ZnSe [F-43m] (in shear on (111) along [11-2], other stresses relaxed) was studied in PBEsol (remark: the same calculation in r2SCAN missed its lab check; another distortion may set in much earlier), where its ideal shear strength (first peak of the true stress) equals 4.39 GPa. NiSi2 [Fm-3m] (fluorite-type structure, in shear on (001) along [100], other stresses relaxed) was studied in RPBE (remark: the same calculation in r2SCAN missed its lab check), where its ideal shear strength (first peak of the true stress) equals 8.30 GPa. CdSe [No. 216] (under (111)[11$\bar{2}$] shear, all other stress components relaxed) was studied in HSE06 on r²SCAN geometries (remark: the same calculation in r2SCAN missed its lab check; another distortion may set in much earlier), where its ideal shear strength (estimated at r2SCAN's peak strain) equals 2.48 GPa. Co [No. 194] (under (10$\bar{1}$0)[0001] shear, all other stress components relaxed) was studied in r2SCAN (remark: the same calculation in PBEsol missed its lab check; this functional wrongly puts hcp cobalt above fcc, which may make its peak early), where its ideal shear strength (first peak of the true stress) equals 3.96 GPa. Cu$_{3}$Sn [No. 59] (D0a, axes ordered b < c < a, shear system (010)[001] with the remaining five stress components relaxed) was studied in PBEsol (remark: the same calculation in r2SCAN missed its lab check), where its ideal shear strength (first peak of the true stress) equals 4.86 GPa.